compound & space group & theory & volume [Å³/atom] \\
\hline
As22 Mo1 Se24 Sn1 Te12 & P1, No. 1 & r2SCAN+rVV10 & 26.1 \\
C8 Er1 Mo15 & P1, No. 1 & r2SCAN & 12.7 \\
Ag1 Cs17 Pr18 S36 & P3m1, No. 156 & HSEsol & 30.8 \\
Co1 Si2 Y1 & P6$_{3}$/mmc, No. 194 & r2SCAN & 15.9 \\
Ni3 Pt2 Rh1 & C2/m, No. 12 & r2SCAN & 13.1 \\
F4 Ge1 O2 Sn1 & C2/m, No. 12 & r2SCAN+rVV10 & 11.6 \\
Al2 As5 Cu1 Sn2 & C2, No. 5 & r2SCAN & 24.4 \\
Ge4 Ti5 & Pnma, No. 62 & r2SCAN & 16.0 \\
Ni1 O24 Sn8 Sr7 & Pm, No. 6 & r2SCANh & 13.1 \\
Ge51 Pb1 & R3, No. 146 & r2SCANh & 22.9 \\
Ba3 Ca1 F48 P8 & Fmm2, No. 42 & HSE06+D3 & 14.8 \\
Mn1 O8 Sn2 Sr2 & C2/m, No. 12 & r2SCAN+U & 14.0 \\